Calculated properties

PBEsol gives strontianite (strontium carbonate) a lowest optical phonon frequency at Γ (imaginary shown as negative) of 97.84 cm^-1, a direction-averaged optical dielectric constant of 2.822 and a long-wavelength index of refraction (isotropic average) of 1.680. As measured, it has a refractive index of 1.61 (at 589 nm). PBE predicts that Cs2WI6 in Fm-3m, cubic has a lowest optical phonon frequency at Γ (imaginary shown as negative) of 21.51 cm^-1.